Computed values

| Formula | Symmetry | System | Theory | Result |
|---|---|---|---|---|
| rock-salt HgS | Fm-3m, cubic | - | vdW-DF3-opt2 | density of states within about 0.2 eV of the Fermi level 0.497 states/eV per atom; mean Fermi velocity 5.458 10⁵ m/s |
| Cu3Au2AgPb2 | Amm2, orthorhombic | - | PBEsol | density of states within about 0.2 eV of the Fermi level 0.316 states/eV per atom |
| Zr5Te4 | I4/m, tetragonal | biaxially strained by -4.5% in the (001) plane, cell otherwise fixed | r2SCAN | density of states within about 0.2 eV of the Fermi level 0.525 states/eV per atom; energy relative to the unstrained cell 61.79 meV/atom; mean in-plane stress, positive in tension -9.508 GPa |
| MgIrLi2 | F-43m, cubic | - | mBEEF | density of states within about 0.2 eV of the Fermi level 0.315 states/eV per atom; energy relative to the I4/mmm structure -34.35 meV/atom |
| TiRuRhTl | F-43m, cubic | in the TiRuRhAl lattice | LDA (VWN) | density of states within about 0.2 eV of the Fermi level 0.158 states/eV per atom; mean Fermi velocity 3.834 10⁵ m/s |
| Mg6LaSc | P4/mmm, tetragonal | - | M06-SX | density of states within about 0.2 eV of the Fermi level 0.377 states/eV per atom |
| HfZr2CrC4 | C2/m | on the lattice of HfTi2CrC4 | PBEsol | density of states within about 0.2 eV of the Fermi level 0.465 states/eV per atom; spin polarisation near the Fermi level 33.02 %; largest spin moment on one atom 0.712 μB |
| FeB-type MnB | Pnma, orthorhombic | biaxial ε_∥ = -0.75%, (010) plane | SCAN | density of states within about 0.2 eV of the Fermi level 0.208 states/eV per atom; spin polarisation near the Fermi level -25.02 %; largest spin moment on one atom 2.256 μB |